interstitial H near the interface of Al2O3 on Al0.25Ga0.75N(0001), 4.6 Å into the amorphous Al2O3 from interface 2, the N face, (000-1), of Al0.25Ga0.75N against Al2O3, bonded to 1 O at charge +1, bonded to 2 Al at charge -1 by TASK (remark: one site in one model; shallow levels aren't counted; its depth differs with its charge) → thermodynamically stable charge state for E$_F$ at the Al$_{0.25}$Ga$_{0.75}$N valence band maximum 1 e, stable charge state at the CBM of Al$_{0.25}$Ga$_{0.75}$N -1 e